{"formula": "regular Si–O bond near the interface of orthorhombic-phase Hf0.5Zr0.5O2(100) on amorphous SiO2", "case": "0.1 Å into the amorphous SiO2 from interface 2, total charge 0, reaction: among the atoms of Si-O + H2, a step that breaks Si-O and H-H and forms Zr-O, Si-H and O-H", "xc": "HISS", "remark": "one path at one site in one model; a more direct path may be much lower; not checked against measurements", "forward energy barrier [eV]": 2.74, "backward barrier [eV]": 0.89}
{"formula": "vacancy of In beside an adatom of H in free-standing monolayer InSe", "xc": "rev-vdW-DF2", "favored charge state with the Fermi energy at the gap centre [e]": 0.00}
{"formula": "hydroxylated α-Al2O3 (0001) facet with bridge-bonded OH at a surface concentration of 15.3/nm²", "case": "Cl atom (in Cl3Ta; bonded to Ta; accepting an H bond from O; one of 2 alike) of the adsorbed product of the step O-H* + O-TaCl4* → (O)2TaCl3* + HCl (earlier: TaCl5 binds at O-H and loses Cl as HCl), coverage 0.73 per nm²", "xc": "PBEsol ΔSCF on r²SCAN+rVV10 geometries", "remark": "its lab check passed, but had no case like this; the product may have lower forms", "Cl 2p3/2 binding energy (referenced to the vacuum level of the adsorbate-free surface, calibrated to one measured line) [eV]": 202.62}
{"formula": "F_S in freestanding 1L MoS2 (2H phase, biaxial strain ε = +2%)", "xc": "HSE06", "remark": "such sites, shapes and spins missed their lab check", "net spin magnetic moment (q = +1) [Bohr magnetons]": 0.0, "dNN(F–Mo), q = +1 [Å]": 2.21, "net atomic charge of F from Bader analysis, charge state +1 [e]": -0.73, "net spin magnetic moment (q = 0) [Bohr magnetons]": 1, "dNN(F–Mo), q = 0 [Å]": 2.14, "net atomic charge of F from Bader analysis, charge state 0 [e]": -0.74}
{"formula": "otherwise H-covered Si(110)", "case": "reaction GeCl3* + H* → GeCl2* + HCl(g) (elimination from an adsorbed fragment; the group's Cl leaves with the other site's H, and its Ge atom bonds to that site) at two bonded surface atoms (Ge-GeCl3 and Ge-H), 1.25 nm² cell", "xc": "RPBE//r²SCAN+rVV10", "remark": "not checked against measurements", "E(separated products) − E(initial state) [eV]": 1.44, "reaction energy to the adsorbed products, before desorption [eV]": 1.43, "E_des of the gas-phase product [eV]": 0.01}
{"formula": "SiO2/Si0.5Ge0.5(001) strained to Si", "case": "Si atom (bonded to 1 H at 1.46 Å and 3 O at 1.62 to 1.64 Å; bonded to the added H; 2.0 Å into the amorphous SiO2 from the interface) at interstitial H (charge 0; spin moment 1 μB; 1.8 Å into the amorphous SiO2 from the interface) in a stack", "xc": "r²SCAN ΔSCF on HSE06 geometries", "remark": "atoms' shifts narrowly missed their lab check; one small model of the interface; the alloy is an ordered stand-in; the mean of any spin-split line; the frozen core made Si's shifts 12% too large in test molecules", "ΔEB(Si 2p) relative to the same atom in the defect-free system [eV]": 0.18}
{"formula": "monoclinic HfO2", "sg": "P21/c", "case": "N on O's site next to interstitial Li, charge +1, spin 1/2, on the O site with 3 Hf at a mean 2.08 Å, about C1 symmetry, nucleus: O with 3 Hf at 2.03 to 2.16 Å, 2.86 Å from the atom with the most spin", "xc": "HSE06", "remark": "this charge is never the stable one", "isotropic ¹⁷O hyperfine constant A_iso [MHz]": -7.99, "electron–nuclear dipolar coupling constant T for ¹⁷O (A∥ = A_iso + 2T) [MHz]": -3.88, "CQ(¹⁷O) [MHz]": 0.88, "quadrupolar asymmetry parameter ηQ": 0.82, "Voronoi spin population of the atom [electrons]": 0.022, "spin-up minus spin-down s occupation in the atom's PAW sphere [electrons]": 0.001}
{"formula": "hydroxylated anatase TiO2 (001) facet with 4.7 singly coordinated OH groups per nm²", "case": "surface O atom (bonded to H and 2 Ti; 1.2 Å below the adsorbate-free surface's top heavy atom) beside intact adsorbed MoF6, coverage 0.78 per nm²", "xc": "r²SCAN on r²SCAN+rVV10 geometries", "remark": "the real surface's full reconstruction is left out; at best metastable, as a reacted form is lower", "atoms-in-molecules (AIM) charge on O in the ground state [e]": -1.25, "q_Bader(O) with the core hole (hole charge included) [e]": -0.83}
{"formula": "RhAl", "sg": "Pm-3m", "case": "in tension along [100], other stresses relaxed", "xc": "r2SCAN", "remark": "past the first instability in r2SCAN", "transverse strain ε⊥ orthogonal to [010] and the load under an applied tensile strain of 57.5% [%]": -11.3, "transverse strain ε⊥ orthogonal to [010] and the load under an applied tensile strain of 60% [%]": -11.5, "transverse strain ε⊥ orthogonal to [010] and the load under an applied tensile strain of 62.5% [%]": -11.7}
{"formula": "single Bi adatom at a triangular-microfacet step edge (B step) on the (111) face of Au", "xc": "PBEsol", "remark": "the same calculation in r2SCAN+rVV10 missed its lab check on metal adatoms", "ΔE_ads at the bottom of the step, from the free atom (negative for exothermic adsorption) [eV]": -3.881}
{"formula": "fluorinated tetragonal (rutile) SnO2(110) with surface densities of 4.7 nm⁻² terminal F and 4.7 nm⁻² bridging F", "case": "etch step *SnF2 + HCl(g) → *SnF2-Cl + H (on 1 O) (HCl splitting its H-Cl bond), at a site with one Sn that starts bonded to O at 2.02, O at 2.02, O at 2.03, O at 2.03, F at 2.08 and F at 2.08 Å, 1.29 nm² cell", "xc": "RPBE//r²SCAN+rVV10", "remark": "not checked against measurements; may be too low, as electrons may enter the slab's coarsely sampled conduction band; sensitive to the slab's thickness", "activation barrier relative to the adsorbed reactants [eV]": 1.76, "overall activation energy (maximum energy increase from any state to any subsequent state) [eV]": 1.82}
{"formula": "the reaction OH* → H* + O* on Al-terminated Ni2Al3(10-11)", "xc": "rev-vdW-DF2", "remark": "not checked against measurements", "ΔE of reaction with adsorbates at infinite separation [eV]": -0.77}
{"formula": "solid Cr(C9H21OSi)4 (C9H21OSi has SMILES CC(C)(C)[Si](C)([O-])C(C)(C)C)", "case": "molecular crystal, space group C2/c, 2 formula units per primitive cell, an ordered model of a disordered crystal", "xc": "r²SCAN-D4//rev-vdW-DF2", "remark": "the same calculation in rev-vdW-DF2 missed its lab check on differences between like compounds", "electronic sublimation energy (no vibrational corrections) [kJ mol⁻¹]": 159.4, "ΔH_sub(298 K) estimated as ΔE_static − 2RT [kJ mol⁻¹]": 154.5, "D4 contribution to ΔE_sub (static) [kJ mol⁻¹]": 126.7}
{"formula": "elementary step NH2* + * → NH* + H* on NiAl(100) with Al termination", "xc": "rev-vdW-DF2", "nitrogen-hydrogen distance in the activated complex (bond being broken) [Å]": 1.60, "absolute value of the transition-state imaginary frequency, frozen slab [cm⁻¹]": 1309, "net Bader charge of the adsorbate at the transition state [e]": -1.85, "zero-point energy contribution to the forward activation barrier [eV]": -0.23}
{"formula": "amorphous Ga-Zn-O with Ga:Zn = 2:1", "case": "O atom (bonded to 2 Ga and 1 Zn; 3.56 Å from the defect) at interstitial H (charge +1; as a hydroxyl; nearest metals Ga at 2.3 Å, Ga at 2.4 Å, Ga at 2.6 Å, Ga at 3.3 Å and Ga at 3.3 Å)", "xc": "r2SCAN", "remark": "such values missed their lab check; a learned potential made the glass", "¹⁷O quadrupolar coupling constant C_Q [MHz]": 4.12, "ηQ": 0.08}
{"formula": "MoO2Br2(ads) → MoOBr2(ads) + O(ads) on Mo3Si(110) (Si termination, H precoverage 14.8 nm⁻²)", "case": "1.35 nm² cell", "xc": "RPBE//rev-vdW-DF2", "remark": "the barrier may be too high, as the path starts above the reactants' lowest state; the layer rearranges into a higher form than its reference, and a lower one may exist", "energy of the activated complex relative to the reactant in the gas phase [eV]": 0.10, "TS energy shift, covered minus clean surface, gas-referenced [eV]": 0.72}